Computed values

Calculations on substitutional In (InSi) in silicon (Si) (1×10²⁰ cm⁻³ of defects in the -1 charge state, neglecting phonon-carrier scattering) with HSE06 (partly with r²SCAN force constants) + T-matrix and Boltzmann transport (remark: the same calculation in r2SCAN missed its lab check on dopants that give free carriers) yield a mean phonon-defect scattering rate (1 THz) of 0.38 ns⁻¹, a mean phonon-defect scattering rate (1.5 THz) of 3.4 ns⁻¹, a mean phonon-defect scattering rate (2 THz) of 41 ns⁻¹, a mean phonon-defect scattering rate (3 THz) of 93 ns⁻¹, a mean phonon-defect scattering rate (4 THz) of 96 ns⁻¹ and a mean phonon-defect scattering rate (6 THz) of 93 ns⁻¹.